DFT results

aqueous In–P hydrolysis (cluster: In(OH)$_{2}$(H$_{2}$O)-PH$_{2}$, model for: InP, reagent: H2O, assisting species: NH$_{3}$), hydrolytic pathway, 1 M etchant, 3 added explicit waters
functional: r2SCAN-D4/SMD//B3LYP-D4
remark: this method missed its lab check; the change with temperature is unreliable; the metal has fewer neighbors than in many solids, so may react far more easily than its film; the metal may hold too few waters; ωB97M-V's barriers on metals are below measured ones
log₁₀(k$_{TST}$/s⁻¹) per bond (80 °C, [etchant] = 1 M): -0.4